Computed values

tellurobismuthite (Bi$_{2}$Te$_{3}$), substitutional Ba impurity at the Bi site by r2SCAN+rVV10 => Bader charge of the Ba atom in charge state -1 1.35 e
InAlP2 (P-4m2), Ba on In's site by DFT (r2SCAN) => Bader charge of the Ba atom in charge state +1 1.35 e, Bader charge of the Ba atom in charge state 0 1.32 e, Bader charge of the Ba atom in charge state -1 1.31 e